compound, case, theory, remark, shortest bond length W-F [Å], longest bond length W-F [Å], bond length W-O (to the surface) [Å], height above the adsorbate-free surface's top heavy atom [Å]
"clean In2O3(111) (bixbyite, space group Ia-3)", "W atom (in F5W; bonded to 5 F, and to O of the surface) of reacted WF6 (split into F5W (on In and O) and F (on In)), coverage 0.56 per nm²", r2SCAN+rVV10, other products may be lower, 1.83, 1.95, 1.74, 2.1
pristine (-111) facet of m-ZrO2, "W atom (bonded to 6 F, and to O of the surface) of intact adsorbed WF6, coverage 0.75 per nm²", r2SCAN+rVV10, "at best metastable, as a reacted form is lower", 1.82, 2.08, 1.86, 1.5
(010) β-Ga2O3 hydroxylated to 5.8 bridging and 5.8 terminal OH/nm², "W atom (in F5W; bonded to 5 F, and to O of the surface) of the adsorbed product of the step O-H* + WF6 → O-WF5* + HF, coverage 0.73 per nm²", r2SCAN+rVV10, the product may have lower forms, 1.84, 1.92, 1.78, 1.0